First-principles data

Within DFT-HSE06, CsK2AsS4 in I-42m is found to have a calculated E_g of 3.3 eV.
TlBi2NiO6 in R3 was studied in r²SCAN+U, where its average volume of thallium atoms by Bader partitioning equals 16.1 Å3, its average volume of bismuth atoms by Bader partitioning equals 17.4 Å3, its average volume of nickel atoms by Bader partitioning equals 9.3 Å3 and its average volume of oxygen atoms by Bader partitioning equals 13.1 Å3.
Within DFT-r2SCAN, La2YRh4Ge3 in P-4m2 is found to have a number of electrons in occupied 4d states per Rh atom of 8.4, a DOS-weighted average of E − E_F over occupied Rh 4d states of -2.62 eV, a number of electrons in occupied 4s states per Ge atom of 1.3, a DOS-weighted average of E − E_F over occupied Ge 4s states of -9.11 eV, a number of electrons in occupied 4p states per Ge atom of 2.8 and a DOS-weighted average of E − E_F over occupied Ge 4p states of -3.17 eV.
Within DFT-r2SCAN, Mg3PtGa3 in C2/m is found to have a CIE L* of 84, an a* coordinate in CIELAB color space of 4, a color parameter b* of 0.00 and a C* (CIELAB color) of 4.
CsPH2Cl8 in P-1 was studied in r²SCAN+rVV10, where its number of electrons in occupied 5p states per Cs atom equals 6.0, its band center ε_5p − E_VBM of occupied Cs states equals -6.07 eV, its number of electrons in occupied 3p states per P atom equals 2.6, its number of electrons in occupied 1s states per H atom equals 0.4, its band center ε_1s − E_VBM of occupied H states equals -5.15 eV and its number of electrons in occupied 3p states per Cl atom equals 5.3.
Within DFT-r2SCAN, URuSb in P-62m is found to have a number of electrons in occupied 6d states per U atom of 2.7, a DOS-weighted average of E − E_F over occupied U 6d states of -2.98 eV, a number of electrons in occupied 5f states per U atom of 2.9, a DOS-weighted average of E − E_F over occupied U 5f states of -0.79 eV, a number of electrons in occupied 4d states per Ru atom of 7.4 and a DOS-weighted average of E − E_F over occupied Ru 4d states of -2.40 eV.
Cu2CrTe4 in I-42m was studied in r²SCAN+rVV10, where its average volume of copper atoms by Bader partitioning equals 15.3 Å3, its average volume of chromium atoms by Bader partitioning equals 12.6 Å3 and its average volume of tellurium atoms by Bader partitioning equals 35.3 Å3.
Within r²SCAN+U, PbUNbO6 in P-31c is found to have a net spin moment of 0.1 μB/atom.
NbNi9As2 in P4/mmm was studied in DFT-r2SCAN, where its logarithmic volume derivative of the magnetic moment equals 2.02 and its B equals 202 GPa.
Ta2CoP in P2_1/m was studied in DFT-r2SCAN, where its magnitude of the Co spin magnetic moment with spin-orbit coupling equals 0.41 μB and its total spin mag. moment incl. SO coupling equals 0.47 μB per formula unit.
Within r²SCAN+U+rVV10, K2AgCuCl5 in Cmc21 is found to have an average volume of potassium atoms by Bader partitioning of 19.9 Å3, an average volume of silver atoms by Bader partitioning of 18.8 Å3, an average volume of copper atoms by Bader partitioning of 13.1 Å3 and an average volume of chlorine atoms by Bader partitioning of 29.8 Å3.
Within r²SCAN+rVV10, Au2GeTe3 in Cmc2_1 is found to have a number of electrons in occupied 5d states per Au atom of 9.7, a DOS-weighted average of E − E_F over occupied Au 5d states of -4.37 eV, a number of electrons in occupied 4s states per Ge atom of 1.5, a DOS-weighted average of E − E_F over occupied Ge 4s states of -9.85 eV, a number of electrons in occupied 4p states per Ge atom of 2.4 and a number of electrons in occupied 5s states per Te atom of 1.8.
Within DFT-HSE06, NbV2O6 in P1 is found to have a calculated direct gap E_g^dir of 2.44 eV.
Within DFT-r2SCAN, Ca2FeSi2 in C2/m is found to have an average volume of calcium atoms by Bader partitioning of 14.3 Å3, an average volume of iron atoms by Bader partitioning of 17.4 Å3 and an average volume of silicon atoms by Bader partitioning of 28.7 Å3.
Pr2BiO2 in I4/mmm was studied in DFT-r2SCAN, where its Pr 5d PDOS at E_F (states/eV/Pr atom) equals 0.060, its Bi 6s PDOS at E_F (states/eV/Bi atom) equals 0.012, its Bi 6p PDOS at E_F (states/eV/Bi atom) equals 0.51 and its O 2p PDOS at E_F (states/eV/O atom) equals 0.014.
Within DFT-r2SCAN, EuVO2(SeO3)2 in P-1 is found to have an average volume of europium atoms by Bader partitioning of 14.7 Å3, an average volume of vanadium atoms by Bader partitioning of 6.8 Å3, an average volume of selenium atoms by Bader partitioning of 14.5 Å3 and an average volume of oxygen atoms by Bader partitioning of 14.0 Å3.